Computed values

Crystal, Symmetry, System, Method, Result
Sn8AgIn, C222, in the AgAuSn8 lattice, GGA-PBEsol, average nearest-neighbor distance ⟨d_NN⟩ 2.855 Å; average of the 8 shortest interatomic distances from the In site 3.011 Å
ZrTiHf2O8, C222, on the lattice of ZrTiGe2O8, r²SCAN, average nearest-neighbor distance ⟨d_NN⟩ 1.908 Å; average of the 6 shortest interatomic distances from the Hf site 1.990 Å
EuOH, R-3m, "(0001) biaxial strain, ε_∥ = -4.5%, ε_⊥ = 0", GGA-PBEsol, average nearest-neighbor distance ⟨d_NN⟩ 2.221 Å; minimum distance from O to its nearest neighbors 2.188 Å; longest O bond length in the first coordination shell 2.365 Å
Rh2LaSi2N, I4/mmm, "(100) biaxial strain, ε_∥ = +4.5%, ε_⊥ = 0", r²SCAN, average nearest-neighbor distance ⟨d_NN⟩ 2.183 Å; minimum distance from La to its nearest neighbors 2.912 Å; longest La bond length in the first coordination shell 2.912 Å
Tl4H3F, I4/mmm, in the K4H3F lattice, r²SCAN, average nearest-neighbor distance ⟨d_NN⟩ 2.761 Å; average of the 6 shortest interatomic distances from the Tl site 2.774 Å
Cu2LuLaO2Se2, P4mm, in the LaLuCu2O2Te2 lattice, r²SCAN, average nearest-neighbor distance ⟨d_NN⟩ 2.423 Å; average of the 4 shortest interatomic distances from the Se site 2.582 Å
Mg2Cd4S3Se3, Cm, on the lattice of Mg2Pb4S3Se3, HSE, average nearest-neighbor distance ⟨d_NN⟩ 2.593 Å; average of the 6 shortest interatomic distances from the Cd site 2.997 Å
ordered Ga0.75Al0.25P0.5Sb0.5, P3m1, in the Ga3AlP2As2 lattice, r²SCAN, average nearest-neighbor distance ⟨d_NN⟩ 2.347 Å; average of the 4 shortest interatomic distances from the Sb site 2.497 Å
Cu3AgRh2, P4/mmm, in the Rh2AgZn3 lattice, r²SCAN, average nearest-neighbor distance ⟨d_NN⟩ 2.605 Å; average of the 14 shortest interatomic distances from the Cu site 2.805 Å
Y3PSe2, P-3m1, in the Y3PS2 lattice, r²SCAN, average nearest-neighbor distance ⟨d_NN⟩ 2.761 Å; average of the 6 shortest interatomic distances from the Se site 2.827 Å
ordered Sn0.25Ge0.75, P3m1, "-3% [11-20] uniaxial strain, lateral dimensions fixed", r²SCAN, average nearest-neighbor distance ⟨d_NN⟩ 2.490 Å; minimum distance from Sn to its nearest neighbors 2.566 Å; longest Sn bond length in the first coordination shell 2.645 Å
rhombohedral WS2, -, shear strain of +3% between the [1-100] and [11-20] directions, rev-vdW-DF2, average nearest-neighbor distance ⟨d_NN⟩ 2.406 Å; minimum distance from W to its nearest neighbors 2.405 Å; longest W bond length in the first coordination shell 2.429 Å
CaBaAsBr, R-3m, in the BaCaSbBr lattice, r²SCAN, average nearest-neighbor distance ⟨d_NN⟩ 3.148 Å; average of the 4 shortest interatomic distances from the As site 3.099 Å
AlBAs2, P-4m2, "(001) biaxial strain, ε_∥ = +1%, ε_⊥ = 0", r²SCAN, average nearest-neighbor distance ⟨d_NN⟩ 2.239 Å; minimum distance from B to its nearest neighbors 2.180 Å; longest B bond length in the first coordination shell 2.180 Å
In3ScSe6, R3, in the ScIn3S6 lattice, r²SCAN, average nearest-neighbor distance ⟨d_NN⟩ 2.558 Å; average of the 4 shortest interatomic distances from the Se site 2.629 Å
LaScIn2N4, C2/m, on the lattice of YScIn2N4, r²SCAN, average nearest-neighbor distance ⟨d_NN⟩ 2.265 Å; average of the 6 shortest interatomic distances from the La site 2.436 Å
Nb3C, Cmcm, in the V3C lattice, r²SCAN, average nearest-neighbor distance ⟨d_NN⟩ 2.196 Å; first-shell ⟨d⟩ at the Nb site 2.515 Å
ordered GeS0.25Se0.25Te0.5, R3m, "(0001) biaxial strain, ε_∥ = -1.5%, ε_⊥ = 0", r²SCAN, average nearest-neighbor distance ⟨d_NN⟩ 2.675 Å; minimum distance from Ge to its nearest neighbors 2.558 Å; longest Ge bond length in the first coordination shell 3.264 Å
Li, Im-3m, "+2.4% [001] uniaxial strain, lateral dimensions fixed", r²SCAN, average nearest-neighbor distance ⟨d_NN⟩ 3.036 Å; minimum distance from Li to its nearest neighbors 3.036 Å; longest Li bond length in the first coordination shell 3.036 Å
Mg2CdZnSe4, R3m, on the lattice of Mg2CdZnS4, HSE, average nearest-neighbor distance ⟨d_NN⟩ 2.431 Å; average of the 4 shortest interatomic distances from the Se site 2.453 Å
211 MAX phase AlHf2C, -, in the Hf2GaC lattice, r²SCAN, average nearest-neighbor distance ⟨d_NN⟩ 2.429 Å; average of the 12 shortest interatomic distances from the Al site 3.110 Å
Sc4AsTe3, Cmmm, in the La4AsTe3 lattice, GGA-PBEsol, average nearest-neighbor distance ⟨d_NN⟩ 2.994 Å; average of the 6 shortest interatomic distances from the Sc site 3.178 Å
Ba2BiTaO6, C2/m, "+2% uniaxial strain along [001], other dimensions held", r²SCAN, average nearest-neighbor distance ⟨d_NN⟩ 2.186 Å; minimum distance from O to its nearest neighbors 1.998 Å; longest O bond length in the first coordination shell 2.007 Å
TaZr3N, Pm-3m, in the Ti3TaN lattice, r²SCAN, average nearest-neighbor distance ⟨d_NN⟩ 2.254 Å; average of the 2 shortest interatomic distances from the Zr site 2.081 Å
Co2YSiAs, I4mm, in the YCo2SiP lattice, r²SCAN, average nearest-neighbor distance ⟨d_NN⟩ 2.381 Å; average of the 5 shortest interatomic distances from the As site 2.312 Å
ScAlN2, P3m1, "-2.4% biaxial strain in the (0001) plane, other dimensions held", r²SCAN, average nearest-neighbor distance ⟨d_NN⟩ 1.927 Å; minimum distance from Sc to its nearest neighbors 1.998 Å; longest Sc bond length in the first coordination shell 2.127 Å
YAlSn, P-6m2, on the lattice of LaAlSn, r²SCAN, average nearest-neighbor distance ⟨d_NN⟩ 2.913 Å; average of the 12 shortest interatomic distances from the Y site 3.448 Å
NbPtSi2, P4/nmm, on the lattice of NbNiSi2, r²SCAN, average nearest-neighbor distance ⟨d_NN⟩ 2.511 Å; average of the 8 shortest interatomic distances from the Pt site 2.490 Å
ordered Ge0.5Si2.5C, Amm2, in the SnSi5C2 lattice, r²SCAN, average nearest-neighbor distance ⟨d_NN⟩ 2.084 Å; average of the 4 shortest interatomic distances from the Ge site 2.371 Å
ordered Nb0.5Ta0.5Mo2, Cmmm, shear strain of +3% between the [100] and [001] directions, r²SCAN, average nearest-neighbor distance ⟨d_NN⟩ 2.746 Å; minimum distance from Mo to its nearest neighbors 2.723 Å; longest Mo bond length in the first coordination shell 2.793 Å
Ta4NiCo, I422, "+1.5% uniaxial strain along [001], other dimensions held", r²SCAN, average nearest-neighbor distance ⟨d_NN⟩ 2.575 Å; minimum distance from Co to its nearest neighbors 2.488 Å; longest Co bond length in the first coordination shell 2.618 Å
In3NAs2, P3m1, "(10-10) biaxial strain, ε_∥ = +2%, ε_⊥ = 0", r²SCAN, average nearest-neighbor distance ⟨d_NN⟩ 2.423 Å; minimum distance from In to its nearest neighbors 2.181 Å; longest In bond length in the first coordination shell 2.694 Å